According to HSE06 on r²SCAN geometries, an O atom (bonded to 1 In and 2 Zn at 1.88 to 1.99 Å) in amorphous InGaZnO4 of low density (4.75 g/cm³) (defect-free, quenched sample 4) (remark: such values missed their lab check; a learned potential made the glass) has a quadrupole coupling C_Q of ¹⁷O of 5.77 MHz. According to HSE06 on r²SCAN geometries, an O atom (bonded to 4 Zn at 1.91 to 2.07 Å) in amorphous Ga-Zn oxide (Ga:Zn = 1:2) (defect-free, quenched sample 1) (remark: such values missed their lab check; a learned potential made the glass) has a quadrupole coupling C_Q of ¹⁷O of 2.42 MHz. At the HSE06 on r²SCAN geometries level, an O atom (bonded to 2 In, 1 Ga and 1 Zn at 1.91 to 2.37 Å) in amorphous In-Ga-Zn-O (In:Ga:Zn = 2:2:1) (defect-free, melt-quenched sample 2) (remark: such values missed their lab check; a learned potential made the glass) shows a quadrupole coupling C_Q of ¹⁷O of 2.72 MHz. According to r2SCAN meta-GGA, an O atom (bonded to 2 In and 2 Zn; 3.43 Å from the defect) at an O vacancy (charge +2; the missing O was bonded to 2 In and 1 Zn; nearest metals Zn at 2.2 Å, In at 2.3 Å, In at 2.7 Å, Zn at 3.2 Å and In at 3.3 Å) in amorphous In-Ga-Zn-O (In:Ga:Zn = 5:1:3) (remark: such values missed their lab check; a learned potential made the glass; the sign means little, as η is near 1) has a quadrupole coupling C_Q of ¹⁷O of -1.99 MHz and a field-gradient asymmetry η of 0.92. According to r2SCAN meta-GGA, an O atom (bonded to 2 Ga and 1 Zn at 1.84 to 2.03 Å) (the higher in coupling of 2 such) in a-Ga-Zn-O (cation ratio Ga:Zn = 5:1) (defect-free, melt-quenched sample 2) (remark: such values missed their lab check; a learned potential made the glass; the sign means little, as η is near 1) has a quadrupole coupling C_Q of ¹⁷O of 2.32 MHz and a field-gradient asymmetry η of 0.90. According to r2SCAN meta-GGA, an O atom (bonded to 4 In; 2.89 Å from the defect) at an O vacancy holding one H (charge +1; as H on metal; the missing O was bonded to 3 In; nearest metals In at 2.2 Å, In at 2.2 Å, In at 2.3 Å, In at 3.8 Å and In at 3.8 Å) in amorphous In₂O₃ (a-In₂O₃) (remark: such values missed their lab check; a learned potential made the glass) has a quadrupole coupling C_Q of ¹⁷O of 1.61 MHz and a field-gradient asymmetry η of 0.86. According to r²SCAN with semicore states, an O atom (bonded to 2 Ga and 1 Zn at 1.81 to 2.03 Å) in a-Ga-Zn-O (cation ratio Ga:Zn = 2:1) (defect-free, melt-quenched sample 1) (remark: such values missed their lab check; a learned potential made the glass) has a quadrupole coupling C_Q of ¹⁷O of 4.16 MHz. At the HSE06 on r²SCAN geometries level, an O atom (bonded to 1 In, 1 Ga and 1 Zn; 2.80 Å from the defect) at an O vacancy (charge +2; the missing O was bonded to 4 In; nearest metals In at 2.1 Å, In at 2.5 Å, In at 2.6 Å, In at 2.7 Å and Zn at 3.6 Å) in amorphous In-Ga-Zn-O (In:Ga:Zn = 2:1:1) (remark: such values missed their lab check; a learned potential made the glass) shows a quadrupole coupling C_Q of ¹⁷O of 3.96 MHz. At the LAK on r²SCAN geometries level, an O atom (bonded to 2 In and 1 Ga; 3.88 Å from the defect) at an O vacancy (charge +2; the missing O was bonded to 2 In and 1 Ga; nearest metals In at 2.4 Å, In at 2.5 Å, Ga at 3.0 Å, In at 3.2 Å and Ga at 3.4 Å) in amorphous In-Ga oxide (In:Ga = 3:1) (remark: such values missed their lab check; a learned potential made the glass) shows a quadrupole coupling C_Q of ¹⁷O of 4.28 MHz. According to HSE06 on r²SCAN geometries, an O atom (bonded to 2 In and 2 Zn; to 2 In, 1 Ga and 1 Zn without the defect; 2.80 Å from the defect) at an O vacancy holding one H (charge -1; as H on metal; the missing O was bonded to 2 In, 1 Ga and 1 Zn; nearest metals Zn at 1.8 Å, In at 1.8 Å, Zn at 2.5 Å, In at 2.7 Å and In at 3.5 Å) in amorphous In-Ga-Zn-O (In:Ga:Zn = 4:1:1) (remark: such values missed their lab check; a learned potential made the glass; it may ionize in a larger cell; metals trap two of the electrons, and in HSE06 such forms are almost never as stable as charge +1) has a quadrupole coupling C_Q of ¹⁷O of 3.03 MHz. According to r2SCAN meta-GGA, an O atom (bonded to 1 In, 1 Ga and 1 Zn; 3.72 Å from the defect) at interstitial H (charge +1; as a hydroxyl; nearest metals In at 2.5 Å, Zn at 2.7 Å, In at 2.8 Å, Ga at 2.9 Å and In at 3.1 Å) in amorphous In-Ga-Zn-O (In:Ga:Zn = 2:1:2) (remark: such values missed their lab check; a learned potential made the glass) has a quadrupole coupling C_Q of ¹⁷O of 4.26 MHz and a field-gradient asymmetry η of 0.62. According to HSE06 on r²SCAN geometries, an O atom (bonded to 2 In, 1 Ga and 1 Zn; 3.84 Å from the defect) at an O vacancy (charge +2; the missing O was bonded to 1 In, 1 Ga and 1 Zn; nearest metals Zn at 2.4 Å, In at 2.5 Å, Ga at 2.8 Å, Zn at 3.1 Å and Zn at 3.3 Å) in amorphous In-Ga-Zn-O (In:Ga:Zn = 1:3:2) (remark: such values missed their lab check; a learned potential made the glass) has a quadrupole coupling C_Q of ¹⁷O of 2.71 MHz.